First-principles data

BF adsorbed on Ru(0001)
functional: RPBE//rev-vdW-DF2
remark: the same calculation in rev-vdW-DF2 missed its lab check
energy of formation from BH3(g), HF(g) and H2(g): -2.45 eV

SiBrCl2 adsorbed on the (131) surface of C54-phase TiSi2 with mixed Si/Ti termination (lattice parameters a < b < c)
functional: r2SCAN+rVV10//rev-vdW-DF2
remark: the same calculation in rev-vdW-DF2 missed its lab check
formation energy w.r.t. HCl(g) + SiH4(g) + HBr(g) + H2(g): -4.63 eV

Al(CH3CH(CH3)O)(C2H5) adsorbed on the aluminum-terminated (110) surface of γ-phase TiAl
functional: r2SCAN+rVV10//rev-vdW-DF2
remark: the same calculation in rev-vdW-DF2 missed its lab check; the slab's lower magnetic state isn't used
reaction energy to form it from solid aluminum and gaseous CH4, H2O and H2: 1.11 eV

ZrCl2 adsorbed on Si-terminated ZrSi2(021) (axes c < a < b)
functional: RPBE//rev-vdW-DF2
remark: the same calculation in rev-vdW-DF2 missed its lab check
ΔE_f (vs. Zr(s), HCl(g), H2(g)): -3.80 eV

CCC(C)O(ads) on Mo(321)
functional: RPBE//rev-vdW-DF2
remark: the same calculation in rev-vdW-DF2 missed its lab check
energy of formation from CH4(g), H2O(g) and H2(g): 5.34 eV

CH3CH(CH2)NC(CH3)NCH(CH3)CH3* on Al-terminated θ-CuAl2(001)
functional: rev-vdW-DF2
remark: this method missed its lab check
energy of formation from CH4(g), NH3(g) and H2(g): 5.09 eV

an interstitial N2 molecule in amorphous In-Ga-Zn oxide (In:Ga:Zn = 1:1:2), at a site beside a void where it rests at charge 0 as an N2 molecule, with N bonded to no metal, and N bonded to no metal, Fermi level at the conduction band minimum, against N2 gas
functional: hybrid DFT (HSE06)
remark: a learned potential made the glass; not checked against measurements; without dispersion; one site in one model; includes a lasting rearrangement of the glass
E^f (q = 0): 1.40 eV

SiF on δ-Ni2Si(100), Ni-terminated, in the b < a < c axis setting
functional: RPBE//rev-vdW-DF2
remark: the same calculation in rev-vdW-DF2 missed its lab check
energy of formation from HF(g), SiH4(g) and H2(g): -1.69 eV